First-principles data

[r2SCAN] V_O + H near the interface of a-La₂O₃ on a-SiO₂, within non-crystalline La₂O₃, 6.1 Å from interface no. 1 (remark: one site in one model; the passivant doesn't stay bonded at the defect; its depth differs with its charge; this method missed its lab check): relaxed O-H bond length, charge +3 = 0.988 Å, harmonic O-H stretch wavenumber, charge state +3 = 3281 cm^-1, anharmonic O-H stretch wavenumber, charge state +3 = 2951 cm^-1, harmonic O-D stretching-mode wavenumber in the +3 charge state = 2388 cm^-1, anharmonic stretch wavenumber of the O-D bond, charge +3 = 2217 cm^-1
[HISS] O vacancy with added 2 F near the interface of SiO2 on Si(001) (model 2), within non-crystalline SiO₂, 5.2 Å from interface no. 1 (remark: one site in one model; not checked against measurements): passivation energy relative to F₂ molecules (negative if exothermic) with the Fermi level at Si midgap = -10.37 eV, passivation reaction energy (negative if exothermic) from 2 HF, releasing H2 (Fermi level at mid-gap of Si) = -4.29 eV
[r2SCAN+rVV10] a single Ru adatom at a close-packed step of Pt(100): step-foot site energy referenced to the terrace = -0.205 eV
[r2SCAN ΔSCF on r2SCAN+rVV10 geometries] (101) surface of α-cristobalite SiO₂ bearing 2.4 trimethylsiloxy and 2.4 OH groups per square nanometer, C atom (in a molecule with no bond to the surface; bonded to 3 H and N; one of 6 alike) of intact adsorbed SiH(NMe2)3, surface coverage 0.61 nm⁻² (remark: not checked against measurements; one of several forms of this termination): C 1s CLS (ref.: C bonded to 3 H and N in SiH(NMe2)3 gas) = -0.80 eV, C 1s BE shift (initial-state only, vs. C bound to 3 H and N in (Me2N)3SiH gas) = 0.21 eV, final-state (screening) part of the C 1s shift relative to C bonded to 3 H and N in gaseous SiH(NMe2)3 = -1.01 eV
[LAK on r2SCAN geometries] P6_3mc ZnO with a substitutional I_O concentration of 5.9×10²⁰ cm⁻³ (1.39% of O sites), periodic dopants in charge state q = 0, undoped lattice parameters from r2SCAN, w/o SOC (remark: not checked against measurements): M_rms·V_cell for dopant scattering of electrons (q = 0.40 Å⁻¹, states 0.54 eV from Ec) = 80 eV Å³
[harmonic transition-state theory on r2SCAN+rVV10//rev-vdW-DF2] elementary step CCHCHCHC* → CCHCHCC* + H* over Al/Ir-terminated IrAl(110) with 15.6 Al adatoms per nm², 1.02 nm² surface supercell (remark: the same calculation in rev-vdW-DF2 missed its lab check on clean surfaces' barriers; the surface itself rearranges): log₁₀ of the forward rate constant kf (s⁻¹) at 200 °C = -7.4, log₁₀ of the forward rate constant kf (s⁻¹) at 300 °C = -3.8, log₁₀ of the forward rate constant kf (s⁻¹) at 400 °C = -1.3, log10(k_rev/s⁻¹) at 300 °C, per site at unit coverages = 1.4
[r2SCAN] V_O + F near the interface of a-ZrO₂ on a-Al₂O₃, within non-crystalline ZrO₂, 1.8 Å from interface no. 1 (remark: one site in one model; shallow levels aren't counted): thermodynamically stable charge state for all Fermi levels in the gap of amorphous ZrO₂ = 1 e
[r2SCAN+rVV10] initially bare Ge(100), with buckled dimers (p(2×2)), after adsorbing 9.4 S per nm², 1.28 nm² cell (remark: a rebuilt layer, which a real surface needn't reach; from a provisional projection): initial-state average ICOHP of the back bonds to Ge left unbroken, for surface Ge that gains 1 added S neighbors = -4.76 eV, avg. ICOHP (Ge–Ge back bonds, intact), after modification, surface Ge bound to 1 added S = -5.01 eV
[r2SCAN] ferroelectric orthorhombic hafnium(IV) oxide, C substitutional on O (CO), at the O site with 4 Hf neighbors (average distance 2.18 Å), spin moment 1 μB in the -1 charge state and 0 μB in the -2 charge state: ΔQ (-1/-2) = 2.97 amu^½ Å, max. atomic displacement, -1/-2 = 0.11 Å
[LDA] polar orthorhombic (Pca21) HfO2 with N on 3.12% of the anion sites and H on 3.12% of the anion sites, stress-free, Hf32O60N2H2 cell, single domain, axis 1 the long one and 3 along the polarization as counted from fluorite (remark: not checked against measurements): elastic stiffness C44 = 90 GPa, elastic stiffness C55 = 98 GPa, elastic stiffness C66 = 136 GPa
[r2SCAN] a-In-Ga-O (cation ratio In:Ga = 1:5), In atom (bonded to 6 O; 2.92 Å from the defect) at interstitial H (charge +1; as a hydroxyl; nearest metals Ga at 2.5 Å, Ga at 2.6 Å, In at 2.8 Å, Ga at 2.8 Å and In at 2.9 Å) (remark: such values missed their lab check, which had only other elements; a learned potential made the glass): nuclear quadrupole interaction constant C_Q(¹¹⁵In) = -262 MHz, EFG asymmetry parameter η = 0.66
[rev-vdW-DF2] SiH₂Cl₂(a) → SiHCl₂(a) + H(a) on Si-terminated NiSi₂(111) predosed to a coverage of 8.7 Cl atoms/nm², 1.15 nm² surface supercell (remark: the surface itself rearranges): Si-H separation at the saddle point for the dissociating bond = 2.12 Å, rigid-slab imaginary frequency at the first-order saddle point, given as a positive number = 833 cm^-1, total net Bader charge of the adsorbed species in the TS geometry = -0.33 e, ZPE correction to Ea,fwd = -0.07 eV
[r2SCAN] a-In-Ga-O (cation ratio In:Ga = 3:1), In atom (bonded to 6 O at 2.10 to 2.36 Å) (the 3rd highest in coupling of 3 such), quenched sample no. 8, free of defects (remark: such values missed their lab check, which had only other elements; a learned potential made the glass): nuclear quadrupole interaction constant C_Q(¹¹⁵In) = -190 MHz, EFG asymmetry parameter η = 0.57
[rev-vdW-DF2] the reaction Ir(EtCp)(chd)* → Ir(chd)* + (EtCp)* on Ir(211) precovered with 5.5 H per nm², 1.82 nm² cell, chd: 1,3-cyclohexadiene (remark: this method missed its lab check on clean surfaces' barriers): saddle-point energy with respect to the gaseous reactant = -3.40 eV, ΔETS relative to the clean surface (gas-phase reference for both) = 1.46 eV
[HSE06 on r2SCAN geometries] amorphous multicomponent oxide with In, Ga and Zn cations in a mole ratio of 1:3:6, Zn atom (bonded to 5 O; 3.28 Å from the defect) at an O vacancy holding two H (charge 0; as two H on metals; the missing O was bonded to 1 Ga and 3 Zn; nearest metals Ga at 1.6 Å, Zn at 2.1 Å, Zn at 2.2 Å, Zn at 2.7 Å and Zn at 3.4 Å) (remark: such values missed their lab check; a learned potential made the glass): ⁶⁷Zn quadrupolar coupling constant C_Q = 33.8 MHz
[PBEsol ΔSCF on r2SCAN geometries] beta-gallium sesquioxide (C2/m), N–S defect pair (NO–SO), charge +3, on the O site with 3 Ga at 1.84 to 1.94 Å, atom: S with 1 N at 1.62 Å, 1 O at 1.66 Å and 2 Ga at 2.36 to 2.46 Å, part of the defect (remark: such values missed their lab check, which had only other elements): S 2p core-level binding energy shift relative to substitutional S on the O site in charge state 0 = 4.61 eV
[r2SCAN+rVV10//rev-vdW-DF2] surface reaction AlH(CH₃)F_ads → AlH(CH₃)_ads + F_ads on RuAl(110), Al/Ru termination (remark: the same calculation in rev-vdW-DF2 missed its lab check; the slab's lower magnetic state isn't used; the top lies below the separated reactants or products): reaction barrier measured from the adsorbed reactant = 0.37 eV, saddle-point energy with respect to the gaseous reactant = -2.75 eV
[r2SCAN+rVV10] short-circuited TiN(111)/ZrO₂(001)/TiN(111) capacitor with a polar Pca2_1 film and Ti-terminated electrodes, 8 cation planes thick, rock-salt TiN strained to fit the film, abrupt single-domain model, polarization counted from cubic fluorite, with 1 O removed for each outermost cation at its top interface, polarized toward the top interface (remark: not checked against measurements; a band edge is near the Fermi level in r2SCAN+rVV10, so carriers may spill into the film; the film became distorted at an interface): fraction of the bulk out-of-plane polarization retained at the center of the film = 82 %
[PBEsol on r2SCAN geometries] tetragonal Ru-Al compound Ru₂Al₃ (I4/mmm), Ge substitutional on Ru (GeRu) (remark: not checked against measurements): solution energy of Ge relative to bulk Ge and bulk Ru = 2.09 eV
[DD-RSH-CAM] luzonite Ga₀.₇₅Al₀.₂₅As (P4̄3m), Sb substitutional on Al (SbAl), ordered alloy (remark: a charge may not be stable): (0/-) acceptor level above the valence band = 1.82 eV, (0/-) acceptor level below the conduction band = 0.07 eV
[r2SCAN] a-In-Zn-O (cation ratio In:Zn = 2:1), O atom (bonded to 3 In and 1 Zn; 3.89 Å from the defect) at interstitial H (charge -1; as H on metal; nearest metals In at 1.8 Å, In at 1.9 Å, Zn at 2.9 Å, In at 3.0 Å and In at 3.2 Å) (remark: not checked against measurements; a learned potential made the glass; usually not the lowest form at this charge; without the cell's charged background, about 0.2 eV higher per unit of positive charge; with the core hole its sign may differ): initial-state ΔBE(O 1s) vs. the O mean in the defect-free film = 0.09 eV, change in the atom's initial-state O 1s binding energy on introducing the defect = 0.09 eV
[rev-vdW-DF2 on r2SCAN+rVV10 geometries] amorphous MgSiO3, reaction Mg-O + NH3 → Mg-NH2 + H-O of one molecule with one Mg-O bond, at one 2.19 Å bond picked as typical, with the attacked Mg bonded to 6 O, and the leaving O to 1 Si and 3 Mg at angles of 90°, 90° and 99° to the bond (remark: barely checked against measurements; a learned potential made the glass; other bonds change too; probably about 0.2 eV too low, to judge by coupled cluster on molecules; the search is unsure in glasses with a metal; leaves out any barrier to the bond's final parting; a higher saddle may lie on the way): transition-state energy relative to the gas-phase molecule and pristine glass = 2.01 eV
[r2SCAN on r2SCAN+rVV10 geometries] GeSe₂ (amorphous), one CO2 molecule, at the bottleneck of one simulation cell, centered 2.28 Å from the nearest atom of the unperturbed glass, shortest guest–host contact O···Se 3.00 Å (remark: not checked against measurements; a learned potential made the glass): permeation activation energy EP (maximum along the most favorable pathway through the glass, measured from the free gas) = 0.74 eV, bottleneck energy of the easiest diffusion path through the glass, relative to the most stable site = 0.88 eV
[LAK on r2SCAN geometries] a-In-Ga-O (cation ratio In:Ga = 1:1), O atom (bonded to 2 In and 1 Ga; 3.06 Å from the defect) at an O vacancy with one H 3.7 Å away (charge -1; as H on metal; the missing O was bonded to 1 In and 2 Ga; the metals nearest to the vacant site are In at 1.5 Å, In at 2.0 Å, In at 2.4 Å, In at 3.3 Å and Ga at 3.3 Å) (remark: such values missed their lab check; a learned potential made the glass; it may ionize in a larger cell; metals trap two of the electrons, and in HSE06 such forms are almost never as stable as charge +1): ¹⁷O QCC (C_Q) = 4.91 MHz
[HSE06 on r2SCAN geometries] InP (F-43m), Mg on In's site at the In core of the 30° Shockley partial, Burgers vector 1/6⟨112⟩, line along ⟨110⟩, glide plane (111), core structure: glide set, with its core atoms paired along the line, one defect per 16.7 Å of line (remark: the same calculation in r2SCAN missed its lab check in Si; includes the potential of a charged line, which depends on the cell): binding energy to the dislocation (positive = attractive) at a Fermi level 0.83 eV above the VBM = 0.68 eV, binding energy to the dislocation (positive = attractive) at a Fermi level 1.33 eV above the VBM = 0.04 eV
[HSE06] h-boron nitride (P6₃/mmc), Be–Be defect pair (BeB–BeB), at the measured lattice, charge -1, spin 1/2, about C2 symmetry, nucleus: B with 3 N at 1.41 to 1.47 Å, 2.86 Å from the atom with the most spin, mean of 2 alike: ¹¹B quadrupolar coupling constant CQ = 3.74 MHz, EFG asymmetry parameter η = 0.26, local spin population from Voronoi analysis = 0.004 electrons, integrated p spin density inside the atomic PAW sphere = 0.002 electrons
[PBEsol on HSE06 geometries] hafnon (hafnium(IV) silicate), B–P defect pair (BSi–PSi), charge -1, spin 1/2, about C1 symmetry, nucleus: P with 4 O at 1.60 to 1.68 Å, part of the defect and with the most spin (remark: this charge is never the stable one): local spin population from Voronoi analysis = 0.441 electrons
[r2SCAN] cubic WN (tungsten mononitride) (Pm3̄m), bound Cl–vacancy pair, with the vacancy on the W site,, 3 W and 7 N around the Cl atom, N of the host moved out of lattice position (remark: not checked against measurements; the lowest interstitial has a host atom off its site, which may take a high barrier to reach; in the undisturbed crystal it would dissolve less, bind to vacancies much more strongly and perhaps move faster): binding energy of interstitial chlorine to the vacancy excluding ZPE (positive for attraction) = 4.04 eV, binding energy Eb between the vacancy and the Cl interstitial (zero-point vibrations included, positive if binding is favourable) = 4.04 eV
[r2SCAN] amorphous multicomponent oxide with In, Ga and Zn cations in a mole ratio of 4:1:1, O atom (bonded to 3 In and 1 Ga; 2.63 Å from the defect) at an O vacancy (charge 0; the missing O was bonded to 2 In, 1 Ga and 1 Zn; nearest metals Zn at 1.7 Å, Ga at 1.7 Å, In at 2.4 Å, In at 2.4 Å and Ga at 3.3 Å) (remark: not checked against measurements; a learned potential made the glass; with the core hole its sign may differ): initial-state ΔBE(O 1s) vs. the O mean in the defect-free film = 0.37 eV, change in the atom's initial-state O 1s binding energy on introducing the defect = 0.11 eV
[PBEsol on r2SCAN+rVV10 geometries] Mo(110)/w-Al₀.₆₇Sc₀.₃₃N(0001)/Mo(110) capacitor in short circuit, 8 cation planes thick, ordered alloy with zigzag chains of the rarer cation, bcc Mo strained to fit the film, abrupt single-domain model, with Al in place of the metal of the electrode's first plane at its top interface (remark: not checked against measurements; an electrode reconstructed; such voltages were far off in lab checks, mostly with the wrong sign): built-in potential at zero displacement field (top minus bottom electron barrier) = -0.21 V
[ωB97X-D3(BJ)] oxidative addition Ir(CH₂CHCH₂)(CO)₂(g) + CH₃CH₂I(g) → Ir(CH₂CHCH₂)(C₂H₅)I(CO)₂(g) (remark: the path may end in a higher isomer of the product): product C-I distance for the bond that was broken = 4.87 Å, Mayer bond order (MBO) of the cleaved C–I bond in the product = 0.14, new Ir–C bond length in the product = 2.14 Å, Mayer bond index for the Ir-C bond formed in the product = 0.82, new Ir–I bond length in the product = 2.74 Å, Mayer bond index for the Ir-I bond formed in the product = 0.62
[PBEsol on HSE06 geometries] HfO₂/nitrided-SiO₂ gate stack on Si(001), model's only Hf atom bonded to three O and two N in the amorphous HfO2 in a stack (remark: atoms' shifts narrowly missed their lab check; one small model of the interface; the frozen core made Hf's shifts 21% too large in test molecules): initial-state XPS shift of the Hf 4f line relative to its mean position within the amorphous HfO₂ = -0.60 eV